First-principles data

Compound & Space group & System & Theory & Remark & Adsorption energy per H atom (against ½ H2, negative if bound, without zero-point energy) [eV] \\
\hline
MoSi2 & I4/mmm & free-standing 1.19 nm thick (101) film, 12 atomic layers, both faces Si-terminated and cut 0.99 Å above the next Mo layer, with 7.4 H atoms/nm² adsorbed in an ordered layer on the top face & r2SCAN meta-GGA & not checked against measurements & -0.59 \\
TaP (tantalum phosphide) & I4$_{1}$md & freestanding 1.14-nm-thick (001)-oriented thin film, asymmetric slab of 8 atomic layers, ordered H adlayer (9 atoms/nm²) on the Ta-terminated top surface & RPBE on rescaled r2SCAN geometries & not checked against measurements & -0.90 \\